Computed values

silicon (100) surface, initially bare with p(2×2) buckled dimers, with 10.2 × 10¹⁴ I atoms/cm² adsorbed, removal of one surface atom as SiI2(g), 1.18 nm² surface cell by rev-vdW-DF2//r2SCAN+rVV10 (remark: not checked against measurements; a rebuilt layer, which a real surface needn't reach; an upper bound) → energy of removal at the most favourable site found, using surface ligands where any are needed 1.02 eV
Rh(111) + 4.0 I/nm² (adsorbed on the bare surface), removal of one surface atom as Rh(g), 0.75 nm² surface cell by rev-vdW-DF2//r2SCAN+rVV10 (remark: not checked against measurements; an upper bound; r2SCAN+rVV10's magnetism here may be an artefact) → energy of removal at the most favourable site found, using surface ligands where any are needed 7.16 eV